Calculated properties

Calculations on the (010) surface plane of O5 Ta1 V1 [P21/m, #11] (9.3 Å film) with DFT-r2SCAN yield a surface energy γ of 0.79 J m⁻².
With MACE-MPA-0 (machine-learned potential), we obtain for the (001) surface plane of As1 Cd1 [Pbca, #61] (12.3 Å film) a surface energy γ of 0.39 J m⁻².
Calculations on the (010) surface plane of F1 Li2 Mn1 O2 [Cc, #9] (13.1 Å film) with DFT-PBEsol yield a surface energy γ of 1.19 J m⁻².
Calculations on the (100) surface plane of Mo1 N2 Ta1 [Imm2, #44] (7.2 Å film) with MACE-MPA-0 (machine-learned potential) yield a surface energy γ of 2.22 J m⁻².